Computed values

Crystal, Space group, Case, Theory, Remark, Result
(111)-oriented cubic double perovskite CrO6ReSr2 surface, -, "Cr-terminated, with SrO3 beneath", r²SCAN, -, vacuum work function 2.65 eV
α-GaN, -, pair made of Be replacing Ga and a N vacancy defect, HSE06, -, total magnetisation (charge state +2) 0 μB; total magnetisation (charge state 0) 0 μB
alpha-PbO2-type GeO2, Pbcn, C on O's site, DD-RSH-CAM, further charges may be stable, (1+/0) charge transition level above the VBM 3.15 eV; (1+/0) charge transition level below the CBM 2.10 eV; (0/1-) charge transition level above the VBM 3.90 eV; (0/1-) charge transition level below the CBM 1.35 eV
AgAlCdTe3, "Cm, No. 8", Al vacancy defect, r2SCAN+rVV10 with HSE06 band edges, further charges may be stable, (1+/1-) charge transition level above the VBM 0.02 eV; (1+/1-) charge transition level below the CBM 1.30 eV; (2-/3-) charge transition level above the VBM 0.93 eV; (2-/3-) charge transition level below the CBM 0.40 eV
(110)-oriented BaCr2La2O9Ti surface, "Cmmm, No. 65", "CrO2-terminated, with La beneath, from the bulk band edges", HSE06, -, EA 2.30 eV
CrO6ScSr3, "R-3c, No. 167", "neutral Sr vacancy defect, Sr-rich", r2SCAN+U, -, formation energy 7.05 eV
Bi2O7Si2, "C2/m, No. 12", "N replacing O, site 8j at 0.25 0.15 0.25", r2SCAN with HSE06 band edges, further charges may be stable, number of unpaired spins in charge state 0 1; number of unpaired spins in charge state -1 0.00
BaO11Ti5, "P2_1/c, No. 14", "Ta replacing Ti, site 4e at 0.48 0.51 0.73, in the growth that favours it most", r2SCAN with HSE06 band edges, further charges may be stable, formation energy ΔEf with the Fermi level at the center of the bandgap -1.40 eV